* In2Al3As4Bi (R3m): PET-OMAD-S (machine-learned potential) enthalpy of formation -0.21 eV atom⁻¹
* CdGeO5Sn (C2/c): r2SCAN+D3(BJ) average volume per atom 12.6 Å3/atom
* Ag2MgSe4Sn (P-42m), under uniaxial strain of -3% in the [001] direction: DFT-LDA density of electronic states g(E) within roughly 0.2 eV on either side of the Fermi level 0.108 states/eV per atom
* CdPbS3Sn (P3m1): HSE06 hybrid DFT calculated minimum direct band gap 0.851 eV
* CsInO4RbSc (P2/m), using the CsRbTlInO4 cell parameters: mTASK calculated band gap 4.03 eV
* Hf2Ir6Sc3Zr (C2/m): r2SCAN meta-GGA calculated band gap 0.00 eV
* alpha-ZnP2 (P43212), +3% biaxial strain in the (001) plane: DFT (PBEsol) elastic strain energy 14.54 meV atom⁻¹, average in-plane normal stress (+ tensile, − compressive) 3.900 GPa
* Pb2Sn2SSe3 (Pmm2), -0.75% uniaxial strain along [010]: r2SCAN meta-GGA (remark: without LO-TO splitting) highest optical phonon frequency at Γ 192 cm⁻¹
* AlZr2 (P63/mmc), using the Ti2Al cell parameters: LAK density of electronic states g(E) within roughly 0.2 eV on either side of the Fermi level 0.642 states/eV per atom
* Cu2Se4ZnZr (I-4): HSE06 hybrid DFT conduction-band effective mass 0.56 mₑ
* LaPtSi (I41md), (001) biaxial strain, ε = -1.5%: DFT (PBEsol) (remark: without LO-TO splitting) highest optical phonon frequency at Γ 346 cm⁻¹
* AuSbSn (P213): r2SCAN meta-GGA (remark: without LO-TO splitting) highest optical phonon frequency at Γ 161 cm⁻¹
* PdTe5 (P2/m), +3.6% shear strain between [100] and [010]: HSE06 hybrid DFT (remark: without LO-TO splitting) highest optical phonon frequency at Γ 189 cm⁻¹
* C2Cr2Sr (I4/mmm), (001) biaxial strain, ε = -1%: PBEsol+DMFT max. long-lived d moment (PM state) 0.570 Bohr magnetons, instantaneous d-shell moment (maximum over sites) 1.956 Bohr magnetons, QP mass enhancement 1.494
* HfSe6SnZr (R3): PET-MAD-S 1.6 (machine-learned potential) (remark: doubtful: it includes the strain energy of another functional's geometry) energy of mixing ΔE_mix (reference states: HfSn2Se6 and HfZr2Se6, both in space group R-3) 13.69 meV atom⁻¹
* MnCu4In (F-43m): HSE06 hybrid DFT (remark: without LO-TO splitting) highest optical phonon frequency at Γ 303 cm⁻¹